r2SCAN + T-matrix and Boltzmann transport predicts that bromine incorporated on the oxygen sublattice (BrO) in sapphire (Al<sub>2</sub>O<sub>3</sub>) (q = +1, defect density 1×10²⁰ cm⁻³, without phonon-carrier scattering, orientational average) (remark: this method missed its lab check on dopants that give free carriers; the defect's scattering is probably a little low) has a lattice thermal conductivity (LTC) at T = 200 K of 46.6 W/mK, a lattice thermal conductivity (LTC) at T = 400 K of 21.5 W/mK and a lattice thermal conductivity (LTC) at T = 600 K of 14.8 W/mK.
ωB97M(2) with measured sublimation enthalpies predicts that the reaction PtF6(g) + 3 H2(g) → Pt(s) + 6 HF(g) (remark: the same calculation in ωB97M-V missed its lab check) has a heat of reaction at 298 K (ΔH) of -10.77 eV.
LAK on r2SCAN geometries gives an O atom (bonded to 3 In and 1 Ga; 3.23 Å from the defect) at an O vacancy holding two H (charge +2; as one H on metal and a hydroxyl; the missing O was bonded to 2 In and 1 Ga; nearest metals Ga at 1.9 Å, In at 2.0 Å, In at 2.3 Å, Ga at 3.3 Å and Zn at 3.6 Å) in a-InGaZnO<sub>4</sub> model prepared by cooling at 3 K/ps (remark: such values missed their lab check; a learned potential made the glass) a C_Q(¹⁷O) of 4.52 MHz.
r2SCAN+rVV10 gives AlN (wurtzite), Zn content 8.33% and Hf content 8.33% of cation sites (fully relaxed, single Al<sub>40</sub>Zn<sub>4</sub>Hf<sub>4</sub>N<sub>48</sub> SQS) an effective number of nearest neighbors of Al of 4.0, an average first-shell bond length of Al of 1.894 Å, an effective number of nearest neighbors of Zn of 3.9, an average first-shell bond length of Zn of 2.035 Å, an effective number of nearest neighbors of Hf of 4.0 and an average first-shell bond length of Hf of 2.037 Å.
DD-RSH-CAM gives tin incorporated on the phosphorus sublattice (SnP) in zinc-blende AlP (remark: this method missed its lab check) an ε(+1/0) − E<sub>v</sub> of 0.83 eV, an E<sub>c</sub> − ε(+1/0) of 1.66 eV, an ε(0/−1) − E<sub>v</sub> of 1.37 eV and an E<sub>c</sub> − ε(0/−1) of 1.12 eV.
r2SCAN+rVV10 gives an O atom (bonded to 3 Co of the surface; one of 3 alike) of reacted O3 (split into 3 × O (on Co)) on clean Co(0001) surface (areal coverage of 1.19 per square nanometer) (remark: other products may be lower) a shortest O(adsorbate)–Co(surface) bond length of 1.85 Å, a distance from O to the farthest surface Co atom bonded to it of 1.86 Å and a height z (z = 0 at the top heavy atom of the adsorbate-free surface) of 1.2 Å.
RPBE//rev-vdW-DF2 predicts that the surface step MoOCl<sub>4</sub>* + SiI<sub>3</sub>* → MoOCl<sub>3</sub>* + SiClI<sub>3</sub>* on the silicon-terminated (112) face of tetragonal MoSi<sub>2</sub> (remark: the surface itself rearranges; a much lower path may exist) has a barrier height from the separately adsorbed reactants of 1.75 eV.
rev-vdW-DF2 gives MoF<sub>2</sub>(a) → MoF(a) + F(a) on the Mo(110) surface with a preadsorbed nitrogen density of 8.0 atoms/nm² (slab area 1.12 × 10⁻¹⁴ cm² per cell) (remark: this method missed its lab check on clean surfaces' barriers; the surface itself rearranges; only an estimate, as no saddle converged) a transition-state energy relative to the adsorbed reactant of 0.26 eV, a transition-state energy relative to the separately adsorbed products of 0.15 eV and a change in transition-state energy from the clean surface, with both energies relative to the gas of -0.66 eV.
r2SCAN with a full core hole gives an O atom (of a hydroxyl; neighbours Zn at 1.96 Å (which has 5 O), Zn at 2.05 Å (4 O), In at 2.25 Å (5 O); H at 0.976 Å; 0.98 Å from the defect) at interstitial H (charge +1; as a hydroxyl; nearest metals Zn at 2.3 Å, Zn at 2.5 Å, In at 2.7 Å, Zn at 2.7 Å and In at 2.9 Å) in indium zinc oxide (amorphous, 1 In per 1 Zn) (remark: such values missed their lab check; a learned potential made the glass; includes a lasting rearrangement of the glass) an O K-edge onset energy relative to that of the same atom in the defect-free cell of 1.99 eV and an O K-edge NEXAFS centroid shift referenced to the same atom without the defect of 0.98 eV.
r²SCAN predicts that the palladium–vacancy pair (PdAu–VAu) in fcc Au (ground-state configuration along the migration path) (remark: a rival form or path lies close; the same calculation in PBEsol missed its lab check) has a P<sub>min</sub>, lowest principal value of the elastic dipole tensor P<sub>ij</sub> (P > 0 for expansion) of -10.8 eV, a middle principal value of the elastic dipole tensor P<sub>ij</sub> (positive = expands the crystal) of -10.6 eV and a maximum eigenvalue of the elastic dipole tensor P<sub>ij</sub> (positive = expansive) of -10.6 eV.
r2SCAN+rVV10 gives EtOH adsorbed on Si(111), with one CH3 on each top Si atom (coverage 0.87 per nm², intact) a shortest nonbonded distance from O of the adsorbed species to H of the substrate surface of 2.59 Å.
optB88-vdW//r2SCAN+rVV10 predicts that the reaction MoO2(acac)2 → MoO2(acac)* + acac* (MoO2(acac)2 = bis(acetylacetonato)dioxomolybdenum) on amorphous TiO<sub>2</sub> film surface with an areal OH density of 4.1/nm² (1.46 nm² of surface per supercell) (remark: r2SCAN+rVV10 missed its lab check on barriers; a higher saddle may lie on the way; a lower, reacted state exists; an unconfirmed saddle; one patch of a glass that a learned potential made) has a surface reaction barrier starting from the adsorbed state of 0.71 eV.